compound & symmetry & system & functional & remark & average DOS within approximately ±0.2 eV of the Fermi level [states/eV per atom] \\
\hline
TiWSi4 & Amm2 & (010) surface, film thickness 5.0 Å & r2SCAN & - & 0.489 \\
PbSiGe2 & P3m1 & - & LDA & - & 0.090 \\
FeNiB2 & Pmc21 & (010) surface, film thickness 11.7 Å & r2SCAN & doubtful & 0.574 \\
PdNiGe & P3m1 & - & PBE & - & 0.507 \\